Simulation summary

* MnSrTeO6 in P312, No. 149, at 600 K: r²SCAN+U cubic anharmonic force as a percentage of the harmonic force at classical thermal displacements 19, percentage contribution of four-phonon processes to the scattering of heat-carrying phonons 10, percentage contribution of tunneling to thermal conductivity 6
* Na2SnO3 (sodium stannate) in C2/c, No. 15, at 300 K: r²SCAN cubic anharmonic force as a percentage of the harmonic force at classical thermal displacements 17, percentage contribution of four-phonon processes to the scattering of heat-carrying phonons 11, percentage contribution of tunneling to thermal conductivity 8
* WNi2Se4 in I-42m, No. 121, at 300 K: r²SCAN+rVV10 cubic anharmonic force as a percentage of the harmonic force at classical thermal displacements 18, percentage contribution of four-phonon processes to the scattering of heat-carrying phonons 16, percentage contribution of tunneling to thermal conductivity 2
* SrIn2O4 in Pnma, at 300 K: r²SCAN cubic anharmonic force as a percentage of the harmonic force at classical thermal displacements 16, percentage contribution of four-phonon processes to the scattering of heat-carrying phonons 4, percentage contribution of tunneling to thermal conductivity 6
* BiLaO3 in Pnma, No. 62, at 600 K: r²SCAN cubic anharmonic force as a percentage of the harmonic force at classical thermal displacements 26, percentage contribution of four-phonon processes to the scattering of heat-carrying phonons 14, percentage contribution of tunneling to thermal conductivity 28
* Cu2Ti in Cmcm, No. 63, at 600 K: r²SCAN cubic anharmonic force as a percentage of the harmonic force at classical thermal displacements 22, percentage contribution of four-phonon processes to the scattering of heat-carrying phonons 18, percentage contribution of tunneling to thermal conductivity 8
* RbY2CuS4 in Cmcm, at 600 K: r²SCAN cubic anharmonic force as a percentage of the harmonic force at classical thermal displacements 29, percentage contribution of four-phonon processes to the scattering of heat-carrying phonons 18, percentage contribution of tunneling to thermal conductivity 14
* SrPS4 in P-1, at 300 K: r²SCAN+rVV10 cubic anharmonic force as a percentage of the harmonic force at classical thermal displacements 17, percentage contribution of four-phonon processes to the scattering of heat-carrying phonons 14, percentage contribution of tunneling to thermal conductivity 18
* CaFe3O13P3 in P2_1/m, No. 11, at 600 K: r²SCAN+U cubic anharmonic force as a percentage of the harmonic force at classical thermal displacements 19, percentage contribution of four-phonon processes to the scattering of heat-carrying phonons 29, percentage contribution of tunneling to thermal conductivity 47
* SrZnNiP2O8 in P-1, No. 2, at 600 K: r²SCAN+U cubic anharmonic force as a percentage of the harmonic force at classical thermal displacements 20, percentage contribution of four-phonon processes to the scattering of heat-carrying phonons 19, percentage contribution of tunneling to thermal conductivity 33
* ScTaO4 (scandium tantalate) in P2_1/c, No. 14, at 300 K: r²SCAN cubic anharmonic force as a percentage of the harmonic force at classical thermal displacements 14, percentage contribution of four-phonon processes to the scattering of heat-carrying phonons 9, percentage contribution of tunneling to thermal conductivity 5
* SiTe (silicon monotelluride) in Cmc2_1, No. 36, at 300 K: r²SCAN+rVV10 cubic anharmonic force as a percentage of the harmonic force at classical thermal displacements 16, percentage contribution of four-phonon processes to the scattering of heat-carrying phonons 10, percentage contribution of tunneling to thermal conductivity 0.00
* Ga2Mg2SeS4 in P-3m1, No. 164, at 300 K: r²SCAN+rVV10 cubic anharmonic force as a percentage of the harmonic force at classical thermal displacements 19, percentage contribution of four-phonon processes to the scattering of heat-carrying phonons 6, percentage contribution of tunneling to thermal conductivity 2
* CoYB2 in Pnma, No. 62, at 300 K: r²SCAN cubic anharmonic force as a percentage of the harmonic force at classical thermal displacements 14, percentage contribution of four-phonon processes to the scattering of heat-carrying phonons 4, percentage contribution of tunneling to thermal conductivity 1
* beta-molybdenum trioxide, at 600 K: r²SCAN cubic anharmonic force as a percentage of the harmonic force at classical thermal displacements 20, percentage contribution of four-phonon processes to the scattering of heat-carrying phonons 21, percentage contribution of tunneling to thermal conductivity 26
* Sr6InCrB6O18 in R-3, No. 148, at 600 K: r²SCAN+U cubic anharmonic force as a percentage of the harmonic force at classical thermal displacements 19, percentage contribution of four-phonon processes to the scattering of heat-carrying phonons 13, percentage contribution of tunneling to thermal conductivity 33
* ordered SnSe0.25S0.75 in Pm, No. 6, at 300 K: r²SCAN+rVV10 cubic anharmonic force as a percentage of the harmonic force at classical thermal displacements 22, percentage contribution of four-phonon processes to the scattering of heat-carrying phonons 11, percentage contribution of tunneling to thermal conductivity 5
* BaSeS2 in P-42_1m, No. 113, at 300 K: r²SCAN+rVV10 cubic anharmonic force as a percentage of the harmonic force at classical thermal displacements 21, percentage contribution of four-phonon processes to the scattering of heat-carrying phonons 6, percentage contribution of tunneling to thermal conductivity 4
* TlLuSe2 in R-3m, at 300 K: r²SCAN+rVV10 cubic anharmonic force as a percentage of the harmonic force at classical thermal displacements 21, percentage contribution of four-phonon processes to the scattering of heat-carrying phonons 22, percentage contribution of tunneling to thermal conductivity 4
* CaSnSe3 in R-3, at 600 K: r²SCAN+rVV10 cubic anharmonic force as a percentage of the harmonic force at classical thermal displacements 28, percentage contribution of four-phonon processes to the scattering of heat-carrying phonons 10, percentage contribution of tunneling to thermal conductivity 22
* Ba2FeScO6 in Fm-3m, at 300 K: r²SCAN+U cubic anharmonic force as a percentage of the harmonic force at classical thermal displacements 15, percentage contribution of four-phonon processes to the scattering of heat-carrying phonons 6, percentage contribution of tunneling to thermal conductivity 4
* monoclinic chromium(III) chloride, at 300 K: r²SCAN+U+rVV10 cubic anharmonic force as a percentage of the harmonic force at classical thermal displacements 16, percentage contribution of four-phonon processes to the scattering of heat-carrying phonons 8, percentage contribution of tunneling to thermal conductivity 2
* Zr3BaO4F6 in Fm-3m, No. 225, at 300 K: r²SCAN cubic anharmonic force as a percentage of the harmonic force at classical thermal displacements 13, percentage contribution of four-phonon processes to the scattering of heat-carrying phonons 5, percentage contribution of tunneling to thermal conductivity 12
* MgSrO2 in Pnma, No. 62, at 600 K: r²SCAN cubic anharmonic force as a percentage of the harmonic force at classical thermal displacements 23, percentage contribution of four-phonon processes to the scattering of heat-carrying phonons 10, percentage contribution of tunneling to thermal conductivity 16